formula; symmetry; system; method; remark; isotropic hyperfine coupling constant of ¹⁷⁷Hf [MHz]; ¹⁷⁷Hf dipolar HFC A_dip (A∥ = A_iso + 2A_dip) [MHz]
orthorhombic HfO2; Pca21, #29; C_O-Sc_Hf associate, charge 0, spin 1/2, on the O site with 3 Hf at a mean 2.10 Å, about C1 symmetry, nucleus: Hf with 6 O at 2.09 to 2.36 Å and 1 C at 2.21 Å, 2.21 Å from the atom with the most spin; r2SCAN on HSE06 geometries; "this charge is never the stable one; the electron may be partly the host's own; the isotropic part lacks core polarization"; 40.5; 7.78